{"compound": "gaseous TiC14H33NO4, the monomer of Ti2(dmap)2(OiPr)6", "system": "from the crystal with space group P-1, 2 formula units per primitive cell, hypothetical packing copied from the Zr analogue, an ordered model of a disordered crystal", "method": "rev-vdW-DF2", "net dipole moment [D]": 1.35}
{"compound": "first transition state in the aqueous cleavage of the Ge-Si bond of Ge(OH)-Si at a corner of a ten-atom cage cut from silicon and capped with H, as on a (111) face, with Si elsewhere (a cluster model of SiGe) by OH⁻", "system": "3 further explicit waters, etchant at 1 mol/L, associative path; at this point: Ge-O forms", "method": "B3LYP-D4/C-PCM", "germanium–silicon separation along the bond to the leaving group [Å]": 2.486, "unsigned wavenumber of the imaginary mode [cm-1]": 77, "length of the forming Ge–O bond [Å]": 2.428, "entering group–reaction centre–leaving group angle [°]": 174}
{"compound": "Si-I", "system": "Pt–Si complex (Pt(Si)–Si(i)), net spin moment: 1 μB for charge +1, 0 μB for charge 0", "method": "HSE06 hybrid DFT", "remark": "it has rearranged away from the named sites; such values missed their lab check", "effective phonon frequency ħΩ for charge state +1 in the +1/0 configuration coordinate diagram [meV]": 25, "ΔE_rel at q = 0, initial geometry q = +1 [eV]": 0.11, "Huang–Rhys factor in charge state 0, starting from the geometry of charge state +1": 4.5, "effective phonon frequency ħΩ for charge state 0 in the +1/0 configuration coordinate diagram [meV]": 24, "photoluminescence linewidth at 0 K for recombination of a conduction-band electron with the defect in charge state +1 [eV]": 0.13}
{"compound": "an adlayer of NH on Ir(100)", "system": "1.19 nm² cell", "method": "RPBE//rev-vdW-DF2", "remark": "the surface itself rearranges; at best metastable in rev-vdW-DF2; a forced packing, past saturation", "E_form per adsorbate (mean, 14.3 nm⁻², reference states NH3(g), H2(g)) [eV]": 1.16}
{"compound": "aqueous conversion of [Zr(C6H5O7)(H2O)5]⁺ (square antiprismatic, singlet, ligand bound by 1 alcohol O and 2 carboxyl O, protonated at carboxyl O) to [Zr(C6H6O7)(OH)(H2O)4]⁺ (pentagonal bipyramidal, singlet, ligand bound by 1 alcohol O and 1 carboxyl O, protonated at carboxyl O ×2)", "system": "balanced by liquid water; ligand, in any protonation state: citrate", "method": "PBE0-D3(BJ)/SMD//B3LYP-D4 with no outer waters", "remark": "not checked against measurements", "standard Gibbs free energy change at 25 °C [kJ mol⁻¹]": 5.8}
{"compound": "amorphous Ga-Zn oxide (Ga:Zn = 1:2)", "system": "O atom (bonded to 4 Zn; 3.85 Å from the defect) at an O vacancy (charge 0; the missing O was bonded to 2 Ga and 2 Zn; nearest metals Ga at 1.5 Å, Zn at 1.5 Å, Ga at 1.9 Å, Zn at 2.9 Å and Ga at 3.5 Å)", "method": "HSE06 on r2SCAN geometries", "remark": "such values missed their lab check; a learned potential made the glass; the sign means little, as η is near 1", "nuclear quadrupole coupling constant C_Q of ¹⁷O [MHz]": 1.37}
{"compound": "cubic GaAs", "system": "O–vacancy complex (O(As)–V(As)), spin magnetic moments of 1 and 0 μB in charge states -1 and -2, respectively, metastable in charge state -1", "method": "DD-r2SCAN", "remark": "one charge is never the lowest (negative U); the same atoms are lower as another defect", "generalised configuration coordinate offset ΔQ between the -1 and -2 charge states [amu^½ Å]": 8.53, "max. atomic displacement, -1/-2 [Å]": 0.75}
{"compound": "bare InSb(110) surface", "system": "neutral Sn atom on In's site, surface supercell of 1.80 nm²", "method": "HSE06-D3(BJ)//r2SCAN+rVV10", "remark": "r2SCAN+rVV10 missed its lab check", "E_seg(6→surface), negative = favourable [eV]": -0.64, "total-energy difference E_2nd layer − E_6th layer [eV]": -0.15, "energy change on moving the atom from the sixth layer to the third layer [eV]": -0.09, "segregation energy from layer 6 to layer 4, negative if favorable [eV]": -0.01}
{"compound": "Hf at the coincidence interface of Ru(0001) with Ti-terminated TiN(111)", "system": "one solute atom per 1.01 nm², matched at 16:13 surface cells, rotated by 13.9°, TiN strained by 0.3% and 0.3%", "method": "RPBE", "remark": "the same calculation in r2SCAN missed its lab check; an idealized interface, with no sites tried inside the TiN; the conductor would break within itself first", "free-surface minus interface segregation energy per solute atom (Rice-Wang, negative = embrittling), with the solute on the TiN fracture surface [eV]": 1.97}
{"compound": "Cu (fcc) sigma-3 (111)[1-10] symmetric tilt grain boundary containing Br", "system": "A = 0.66 nm² per solute", "method": "r2SCAN meta-GGA", "remark": "only its sign was checked against measurements", "change in Griffith work of interfacial separation per solute atom (Rice-Wang, negative if embrittling), solute at the energetically preferred site on either fracture surface [eV]": -4.24, "Δ(2γ_int), solute at its most stable site on either fracture surface [J m⁻²]": -1.02}
{"compound": "Ga dangling-bond site backed by three N and substituted with Si, near the interface of SiO2 on the polar orientations of Al0.25Ga0.75N", "system": "0.5 Å inside Al0.25Ga0.75N from interface 1, where its (0001) metal face meets SiO2", "method": "HSE06 hybrid DFT", "remark": "one site in one model; this method missed its lab check", "isotropic HFCC (69Ga) of the atom with the largest spin population, charge state -1 [MHz]": 4548.9}
{"compound": "alpha-Al2O3", "system": "Zn–H complex (Zn(Al)–H(i)), spin magnetic moments of 0 and 1 μB in charge states 0 and -1, respectively, metastable in charge state -1", "method": "DD-r2SCAN", "remark": "one charge is never the lowest (negative U); one vibration describes it poorly; such values missed their lab check", "Huang–Rhys factor in charge state 0, starting from the geometry of charge state -1": 41, "effective phonon frequency ħΩ for charge state 0 in the 0/-1 configuration coordinate diagram [meV]": 124, "effective phonon frequency ħΩ for charge state -1 in the 0/-1 configuration coordinate diagram [meV]": 61, "0 K emission peak width (FWHM) for capture of a VBM hole by the -1 charge state [eV]": 0.68}
{"compound": "alpha-cristobalite SiO2 (101) surface bearing 4.9 F per square nanometre", "system": "ligand transfer F* + SiHCl(CH3)2 → H* + SiFCl(CH3)2, which hands H to a top Si atom (originally bonded to 3 O and 1 F), cell area 1.63 nm²", "method": "transition-state theory on RPBE//r2SCAN+rVV10", "remark": "r2SCAN+rVV10 missed its lab check on barriers", "log10 of the rate per empty site in s⁻¹ for gas-phase reactant at 1 Torr crossing the barrier at 150 °C": -24.2, "log10 of the rate per empty site in s⁻¹ for gas-phase reactant at 1 Torr crossing the barrier at 250 °C": -19.5, "log10 of the rate per empty site in s⁻¹ for gas-phase reactant at 1 Torr crossing the barrier at 350 °C": -16.3}
{"compound": "Ru(0001)-(2×2) with 0.25 ML of O in hcp sites", "system": "surface Ru atom (bonded to 9 Ru, and to N of the adsorbate; 1.1 Å below the adsorbate-free surface's top heavy atom; one of 2 alike) beside intact adsorbed Mo(NtBu)2(NMe2)2, at a coverage of 0.57/nm²", "method": "r2SCAN on r2SCAN+rVV10 geometries", "Bader atomic charge q(Ru) in the electronic ground state [e]": 0.16, "final-state Bader charge of Ru, including the core-hole charge [e]": -0.14}
{"compound": "Si(001)–SiO2 interface", "system": "O atom (bonded to 2 Si at 1.60 to 1.66 Å with an angle of 136°; 3.3 Å from the defect's centre; 0.6 Å into the Si from the interface) at a Si dangling bond (backed by three Si, a model of the Pb1 centre) with P in place of the Si (charge 0; 0.6 Å into the Si from the interface) in a stack", "method": "HSE06 ΔSCF", "remark": "atoms' shifts narrowly missed their lab check; one small model of the interface", "O 1s BE shift vs. the same atom without the defect [eV]": 0.06}
{"compound": "Si dangling bond back-bonded to three Si atoms near the HfO2/Si(001) interface", "system": "0.7 Å into the Si from interface 2, the lower (001) face of Si against HfO2, total charge -1, reaction: Si-H + H in a bond of the channel → bare Si + H2", "method": "r2SCAN meta-GGA", "remark": "one path at one site in one model; only one step of a longer route, starting from an intermediate; the products have a lower arrangement; the same calculation in HSE06 missed its lab check", "energy of the final state relative to the neutral dangling bond alone, H2 in the gas and an electron at the conduction edge of Si [eV]": -0.58}